First-principles data

PBEsol ΔSCF on r2SCAN geometries run on corundum (aluminum(III) oxide), Ga-on-Al substitution complexed with a Zr-on-Al substitution (Ga_Al–Zr_Al), charge -1, atom: Zr with 6 O at 2.05 to 2.18 Å and 1 Ga at 2.52 Å, part of the defect (remark: such values missed their lab check, which had only other elements) finished: Zr 3d BE shift referenced to the zirconium-on-aluminum defect with charge +1 = -3.09 eV
r2SCAN ΔSCF run on A-lanthanum sesquioxide, Zr-on-La substitution complexed with H in an interstitial position (Zr_La–H_i), charge -2, atom: Zr with 5 O at 2.06 to 2.22 Å, part of the defect (remark: such values missed their lab check, which had only other elements) finished: Zr 3d BE shift referenced to the zirconium-on-lanthanum defect with charge +1 = -1.92 eV, Zr 3d BE shift due to initial-state effects, relative to the Zr-on-La defect at q = +1 = -1.12 eV, final-state relaxation contribution to the Zr 3d BE shift (reference: Zr on the La sublattice at charge +1) = -0.80 eV
HSE06 ΔSCF on r2SCAN geometries run on cubic yttrium sesquioxide, Zr-on-Y substitution complexed with an O vacancy (Zr_Y–V_O), charge +1, on the Y site with 6 O at 2.25 to 2.33 Å, atom: Zr with 5 O at 2.08 to 2.22 Å, part of the defect (remark: such values missed their lab check, which had only other elements) finished: Zr 3d BE shift referenced to the zirconium-on-yttrium defect with charge +1 = -1.20 eV
PBEsol ΔSCF on HSE06 geometries run on amorphous ZrO2/amorphous Al2O3 heterostructure, Zr atom (bonded to 5 O at 2.09 to 2.22 Å and 1 Al at 3.03 Å; 2.0 Å from the defect's centre; 0.9 Å into the amorphous ZrO2 from the interface) at an O vacancy (charge -1; spin moment 1 μB; 0.1 Å into the amorphous Al2O3 from the interface) in a stack (remark: atoms' shifts narrowly missed their lab check; one small model of the interface; the mean of any spin-split line) finished: ΔEB(Zr 3d) relative to the same atom in the defect-free system = -1.46 eV
PBEsol ΔSCF on r2SCAN geometries run on zirconium(IV) silicate (I41/amd, No. 141), Al-on-Si substitution complexed with an O vacancy (Al_Si–V_O), charge +1, atom: Zr with 7 O at 2.02 to 2.28 Å, 2.3 Å from the defect (remark: such values missed their lab check, which had only other elements) finished: ΔEB(Zr 3d) relative to the perfect crystal = 0.50 eV
LAK ΔSCF on r2SCAN geometries run on TiN(001)/a-ZrO2/TiN(001) MIM structure with 5.2 added oxygen atoms per nm², Zr atom (bonded to 6 O at 2.08 to 2.25 Å and 1 N at 2.72 Å; 1.9 Å from the defect's centre; 2.7 Å into the amorphous ZrO2 from the electrode's outer plane) at an O vacancy (2.0 Å into the amorphous ZrO2 from the electrode's outer plane) in a stack (remark: atoms' shifts narrowly missed their lab check; one small model of the interface; includes a wider rearrangement of the stack; atoms move off their sites; the defect has rebonded away from its first site; a final state screened by an electron from the metal, up to 1 eV under the poorly screened one; the shift's zero is unsure by a few tenths of an eV) finished: Zr 3d core-level shift relative to the mean binding energy 3 to 5.5 Å from the metal in defect-free amorphous ZrO2 = 0.12 eV
HSE06 ΔSCF run on o-Hf0.5Zr0.5O2(100) on a-SiO2, Zr atom (bonded to 1 H at 2.00 Å and 6 O at 2.05 to 2.21 Å; bonded to the added H; 1.6 Å into the orthorhombic Hf0.5Zr0.5O2 from the interface) at an O vacancy with added H (charge +1; 0.8 Å into the orthorhombic Hf0.5Zr0.5O2 from the interface) in a stack (remark: atoms' shifts narrowly missed their lab check; one small model of the interface; the alloy is an ordered stand-in) finished: zirconium 3d binding-energy shift relative to the mean line inside defect-free orthorhombic Hf0.5Zr0.5O2 = 0.21 eV
r2SCAN ΔSCF run on ordered Hf0.5Zr0.5O2 (Pc, No. 7), La-on-Zr substitution complexed with an O vacancy (La_Zr–V_O), polar orthorhombic phase, Hf and Zr in alternate (001) planes, charge -3, on the O site with 2 Zr at 2.04 to 2.16 Å and 1 Hf at 2.13 Å, atom: Zr with 6 O at 2.11 to 2.35 Å, 2.1 Å from the defect (remark: such values missed their lab check, which had only other elements) finished: ΔEB(Zr 3d) relative to the perfect crystal = -2.66 eV, initial-state contribution to the Zr 3d core-level shift relative to the perfect crystal = -1.51 eV, final-state relaxation contribution to the Zr 3d BE shift from the perfect-lattice value = -1.15 eV